compound, system, functional, remark, mean effective coordination number of Y, mean bond length of Y [Å], mean Bader charge of Y [e], shortest distance from Y to Y [Å], shortest distance from Y to O vacancy [Å], mean change in the bond vectors far from the dopants [Å]
free-standing (-111) slab of monoclinic (P21/c) ZrO2 with 6 cation layers, "bare slab, 2 Y_Zr + 1 V_O per 44 Å² cell, Y in the 2nd cation layer", r2SCAN+rVV10, not checked against measurements, 7.4, 2.314, 2.25, 3.61, 4.10, 0.11
"freestanding Hf0.5Zr0.5O2 membrane with (101) faces and 6 cation layers, derived from the tetragonal P42/nmc polymorph", "indexed on a 3.6 × 3.6 × 5.2 Å cell, Hf and Zr in alternate planes, bare, doped with 2 Y for Hf and 1 O vacancy per 45 Å² cell, dopants in the second cation layer", r2SCAN+rVV10, not checked against measurements, 7.6, 2.322, 2.26, 3.62, 4.03, 0.04